Computed values

At the HSE12+SOC level, a ThNCl(101) slab (P4/nmm) (10.5 Å film) shows an ionization potential of 5.74 eV.

At the MS-PBEl level, the (010) surface of Hg3S2Te (Cc) (13.0 Å film) shows an ionization potential of 5.17 eV.

According to r2SCAN meta-GGA, an AgCs5Br4(110) slab (I4/mmm) (3.6 Å film) has an ionization potential of 3.63 eV.

According to MVS, the (100) surface of Sn2HgS3 (I4/mmm) (3.9 Å film) has an ionization potential of 5.88 eV.

According to r2SCAN+D3(BJ), a 2D sheet of CrAgO3F (C2/m) (2 layers) has an ionization potential of 7.63 eV.

At the HSE06 hybrid DFT level, a Cd2SiO4(001) slab (Fddd) (14.8 Å film) shows an ionization potential of 7.66 eV.

According to DFT-LDA, a 2D sheet of SnGeTe2 (Pmc2_1) (3 layers) (remark: doubtful) has an ionization potential of 3.99 eV.

At the HSE06 hybrid DFT level, a (001) surface slab of AuCsTe (about 14 Å thick) shows an ionization potential of 3.99 eV.